Relaxed structures from a DFT study of an adatom of N on free-standing monolayer 1T-SnSe2

They can include metastable forms and reference structures, such as a clean host or a free molecule. Learned potentials proposed many of the starting structures, and made any amorphous part.

A slab (NSe72Sn36, charge +1), relaxed in rev-vdW-DF2:
109
Lattice="23.0873 0 0 -11.5437 19.9942 0 0 0 19" pbc="T T F"
Se 1.732 1.224 7.699
Se -7.699 17.56 7.714
Se 6.002 1.246 7.775
Se 11.423 17.714 7.882
Se 9.655 1.12 8.038
Se 21.139 1.097 7.982
Se 19.219 4.448 8.032
Se -0.03 4.467 7.979
Se 3.857 4.488 7.982
Se 7.715 4.48 8.023
Se -1.945 7.787 8.044
Se 1.914 7.796 8.032
Se 15.378 11.118 8.045
Se -5.773 14.429 8.012
Se 9.576 14.419 8.039
Se 13.438 14.452 7.999
Se -3.804 17.768 8.008
Se 7.641 17.764 8.04
Se 13.471 1.115 8.083
Se 17.301 1.111 8.062
Se 11.557 4.46 8.056
Se 15.385 4.451 8.066
Se 5.773 7.793 8.057
Se 9.618 7.794 8.065
Se 13.462 7.79 8.063
Se 17.305 7.788 8.06
Se -3.863 11.114 8.059
Se -0.013 11.118 8.064
Se 3.836 11.115 8.072
Se 7.682 11.11 8.074
Se 11.531 11.121 8.058
Se -1.922 14.443 8.062
Se 1.91 14.45 8.088
Se 5.747 14.441 8.08
Se 0.007 17.78 8.086
Se 3.828 17.779 8.092
Sn 3.872 0.021 8.455
Sn 1.907 3.388 9.534
Sn 13.362 16.75 9.515
Sn 11.545 19.885 9.502
Sn 21.155 3.306 9.588
Sn 5.784 3.397 9.585
Sn 9.637 3.354 9.636
Sn -0.02 6.683 9.624
Sn 3.834 6.699 9.631
Sn 11.527 13.351 9.64
Sn 15.354 13.362 9.611
Sn -5.736 16.645 9.569
Sn 9.562 16.643 9.608
Sn -3.786 19.984 9.607
Sn 7.691 19.989 9.637
Sn 11.57 0.006 9.687
Sn 15.397 0.005 9.69
Sn 13.473 3.345 9.674
Sn 17.314 3.337 9.656
Sn 7.702 6.697 9.661
Sn 11.546 6.684 9.665
Sn 15.387 6.677 9.664
Sn 19.228 6.662 9.65
Sn -1.937 10.002 9.659
Sn 1.909 10.006 9.661
Sn 5.761 10.01 9.675
Sn 9.616 10.017 9.673
Sn 13.459 10.017 9.658
Sn 17.295 10.012 9.661
Sn -3.85 13.324 9.655
Sn -0.009 13.329 9.679
Sn 3.832 13.332 9.686
Sn 7.673 13.328 9.674
Sn -1.908 16.651 9.666
Sn 1.921 16.664 9.701
Sn 5.748 16.662 9.683
N -9.922 18.739 10.553
Se -8.402 19.602 10.995
Se 0.089 2.108 11.099
Se -7.767 15.72 11.123
Se 7.659 2.219 11.173
Se 19.268 2.219 11.232
Se 3.81 2.386 11.198
Se -1.907 5.507 11.218
Se 1.91 5.541 11.2
Se 5.741 5.546 11.239
Se -5.817 12.274 11.24
Se 13.463 12.265 11.242
Se -3.872 15.561 11.234
Se 11.552 15.629 11.192
Se -5.638 18.798 11.213
Se 9.676 18.879 11.186
Se 11.526 2.239 11.267
Se 15.397 2.233 11.277
Se 9.61 5.555 11.255
Se 13.462 5.567 11.27
Se 17.317 5.556 11.259
Se -3.857 8.891 11.257
Se -0.014 8.879 11.252
Se 3.833 8.883 11.262
Se 7.687 8.896 11.276
Se 11.54 8.906 11.268
Se 15.38 8.905 11.263
Se -1.941 12.216 11.27
Se 1.907 12.212 11.28
Se 5.76 12.22 11.284
Se 9.621 12.247 11.267
Se -0.014 15.552 11.29
Se 3.84 15.552 11.297
Se 7.691 15.559 11.266
Se -1.942 18.885 11.266
Se 1.927 18.891 11.301
Se 5.792 18.891 11.275

A slab (NSe72Sn36, net moment 1 μB), relaxed in rev-vdW-DF2:
109
Lattice="23.0873 0 0 -11.5437 19.9942 0 0 0 19" pbc="T T F"
Se -5.749 14.417 7.646
Se -3.817 17.764 7.646
Se 5.78 1.127 7.681
Se 9.63 1.123 7.66
Se 13.472 1.113 7.681
Se 17.319 1.112 7.733
Se 7.673 4.447 7.714
Se 15.389 4.444 7.693
Se 19.24 4.439 7.733
Se 11.534 4.452 7.684
Se -1.909 7.762 7.712
Se 1.924 7.762 7.745
Se 5.757 7.77 7.739
Se 9.604 7.784 7.713
Se 13.455 7.779 7.684
Se 17.315 7.77 7.681
Se -3.831 11.09 7.669
Se 0.016 11.095 7.701
Se 3.855 11.103 7.728
Se 7.693 11.123 7.74
Se 11.529 11.126 7.714
Se 15.386 11.092 7.66
Se -1.901 14.427 7.663
Se 1.943 14.432 7.701
Se 5.783 14.446 7.745
Se 13.458 14.425 7.681
Se -7.637 17.738 7.658
Se 0.024 17.766 7.669
Se 3.867 17.766 7.712
Se 21.168 1.108 7.841
Se 0.015 4.426 7.792
Se 3.809 4.418 7.788
Se 9.622 14.486 7.788
Se 7.718 17.768 7.792
Se 1.85 1.049 7.946
Se 11.56 17.868 7.946
Sn -7.669 13.299 9.25
Sn -5.727 16.636 9.243
Sn 15.368 -0.002 9.305
Sn 5.765 3.337 9.345
Sn 9.616 3.337 9.283
Sn 13.457 3.337 9.286
Sn 17.297 3.343 9.323
Sn -3.858 6.685 9.305
Sn 7.69 6.666 9.324
Sn 11.536 6.669 9.295
Sn 15.382 6.671 9.286
Sn -5.766 9.995 9.269
Sn -1.917 9.991 9.292
Sn 1.928 9.994 9.325
Sn 5.77 9.998 9.336
Sn 9.615 10.001 9.324
Sn 13.462 9.998 9.283
Sn -3.829 13.314 9.256
Sn 0.01 13.324 9.286
Sn 3.852 13.328 9.325
Sn 11.536 13.332 9.345
Sn -9.564 16.582 9.256
Sn -1.902 16.652 9.256
Sn 1.932 16.659 9.292
Sn -7.599 19.986 9.257
Sn -3.808 19.986 9.25
Sn 0.005 19.99 9.269
Sn 19.18 0.004 9.394
Sn 21.13 3.382 9.394
Sn -0.003 6.664 9.351
Sn 3.842 6.663 9.358
Sn 7.695 13.335 9.358
Sn 5.771 16.664 9.351
Sn 1.906 3.329 9.459
Sn 9.614 16.679 9.458
Sn 22.935 0.088 9.589
Se 7.711 2.196 10.883
Se 11.533 2.217 10.875
Se 15.359 2.23 10.901
Se 5.785 5.549 10.945
Se 9.623 5.547 10.9
Se 13.459 5.559 10.886
Se 17.292 5.578 10.901
Se -3.862 8.912 10.891
Se -0.008 8.9 10.923
Se 3.85 8.894 10.939
Se 7.698 8.885 10.929
Se 11.551 8.887 10.9
Se 15.39 8.897 10.875
Se -5.765 12.211 10.862
Se -1.922 12.218 10.88
Se 1.918 12.222 10.912
Se 5.766 12.213 10.939
Se 9.63 12.209 10.945
Se 13.497 12.218 10.883
Se -7.614 15.495 10.877
Se -3.826 15.538 10.853
Se 0.001 15.55 10.88
Se 3.832 15.55 10.923
Se -5.682 18.84 10.878
Se -1.915 18.881 10.862
Se 1.894 18.882 10.891
Se 3.882 2.187 10.966
Se 19.178 2.257 10.965
Se -1.975 5.625 10.951
Se 1.93 5.587 10.988
Se 7.67 15.529 10.988
Se 11.591 15.539 10.966
Se 5.685 18.892 10.951
Se -0.089 2.4 11.084
Se 9.421 18.871 11.084
Se -9.147 18.611 11.252
N -10.655 19.48 11.354

A slab (NSe72Sn36, charge -1), relaxed in rev-vdW-DF2:
109
Lattice="23.0873 0 0 -11.5437 19.9942 0 0 0 19" pbc="T T F"
Se -3.826 11.09 7.631
Se -5.755 14.421 7.642
Se -1.896 14.424 7.62
Se -3.822 17.768 7.642
Se 0.026 17.763 7.629
Se 5.758 1.118 7.736
Se 9.608 1.128 7.662
Se 13.466 1.116 7.653
Se 17.323 1.113 7.714
Se 7.66 4.439 7.741
Se 15.386 4.447 7.67
Se 19.242 4.436 7.715
Se 11.518 4.457 7.682
Se -1.907 7.757 7.68
Se 1.932 7.751 7.733
Se 5.755 7.765 7.749
Se 9.595 7.79 7.728
Se 13.443 7.79 7.682
Se 17.31 7.775 7.654
Se 0.022 11.088 7.657
Se 3.866 11.097 7.706
Se 7.696 11.127 7.747
Se 11.53 11.141 7.74
Se 15.372 11.109 7.662
Se 1.952 14.431 7.655
Se 5.797 14.445 7.73
Se 13.455 14.449 7.735
Se -7.612 17.724 7.682
Se 3.872 17.767 7.677
Se 0.03 4.422 7.799
Se 3.81 4.412 7.819
Se 9.628 14.489 7.815
Se 7.73 17.759 7.796
Se 21.182 1.101 7.867
Se 1.831 1.067 7.99
Se 11.537 17.877 7.988
Sn -5.762 9.999 9.242
Sn -1.917 9.99 9.246
Sn -3.827 13.315 9.225
Sn 0.01 13.324 9.232
Sn -1.901 16.651 9.224
Sn 1.934 16.66 9.244
Sn 0.004 19.985 9.241
Sn 15.368 -0.002 9.27
Sn 9.606 3.332 9.293
Sn 13.451 3.338 9.264
Sn 17.295 3.345 9.3
Sn -3.858 6.686 9.273
Sn -0.008 6.659 9.339
Sn 7.684 6.663 9.341
Sn 11.533 6.671 9.296
Sn 15.378 6.676 9.264
Sn 1.927 9.99 9.292
Sn 5.771 9.998 9.332
Sn 9.615 10.009 9.339
Sn 13.462 10.009 9.292
Sn -7.658 13.31 9.274
Sn 3.856 13.331 9.29
Sn -9.553 16.605 9.324
Sn -5.725 16.635 9.258
Sn 5.774 16.672 9.335
Sn -7.613 19.965 9.324
Sn -3.811 19.971 9.274
Sn 19.181 0.007 9.396
Sn 5.749 3.323 9.395
Sn 21.128 3.38 9.398
Sn 3.837 6.655 9.367
Sn 7.699 13.345 9.364
Sn 11.541 13.354 9.393
Sn 1.899 3.319 9.495
Sn 9.619 16.691 9.491
Sn 22.943 0.084 9.644
Se -5.749 12.184 10.848
Se -1.909 12.211 10.833
Se -3.802 15.525 10.834
Se 0.015 15.543 10.832
Se -1.882 18.881 10.848
Se 7.723 2.191 10.909
Se 11.539 2.214 10.859
Se 15.352 2.23 10.87
Se 9.629 5.547 10.907
Se -1.997 5.638 10.938
Se 13.462 5.557 10.87
Se 17.288 5.584 10.871
Se -3.853 8.906 10.854
Se -0.015 8.91 10.89
Se 3.842 8.902 10.928
Se 7.689 8.891 10.938
Se 11.554 8.882 10.907
Se 15.395 8.895 10.859
Se 1.912 12.227 10.869
Se 5.755 12.218 10.927
Se 13.507 12.211 10.908
Se -7.546 15.449 10.914
Se 3.821 15.554 10.887
Se -5.608 18.804 10.914
Se 1.905 18.878 10.852
Se 5.663 18.904 10.935
Se 3.863 2.226 11.028
Se 19.148 2.274 10.961
Se 1.918 5.599 10.997
Se 5.786 5.559 10.965
Se 9.622 12.205 10.963
Se 7.654 15.534 10.993
Se 11.547 15.536 11.025
Se -0.115 2.412 11.107
Se 9.398 18.888 11.105
Se -9.135 18.603 11.231
N -10.637 19.473 11.38
